Ir3Ni (I4/mmm), (100) surface, 9.4 Å film | optPBE-vdW | electronic DOS in a window of about ±0.2 eV centered on the Fermi energy: 1.446 states/eV per atom
PdNiTe (010) (Pnma, #62), slab thickness = 5.6 Å | r²SCAN | electronic DOS in a window of about ±0.2 eV centered on the Fermi energy: 0.653 states/eV per atom
Zr4Ru (100) (I4/m, #87), slab thickness = 11.7 Å | rev-vdW-DF2 | electronic DOS in a window of about ±0.2 eV centered on the Fermi energy: 1.229 states/eV per atom
Ba8CuGa2 (001) (C2/m, #12), slab thickness = 15.0 Å | LDA | electronic DOS in a window of about ±0.2 eV centered on the Fermi energy: 0.808 states/eV per atom